Simulation summary

When Nb4Mo3Ru (space group Pmmm) (+2% biaxial strain in the (001) plane) is calculated with LDA (VWN), the calculated band gap is 0.00 eV.

When Co2Pt2Ni3Al7 (space group P4/mmm) ((001) biaxial strain, ε = -2%) is calculated with DFT-PBEsol, the density of states within about 0.4 eV of the Fermi level is 0.412 states/eV per atom, the energy relative to the unstrained cell is 3.808 meV/atom and the mean in-plane stress, positive in tension is -2.994 GPa.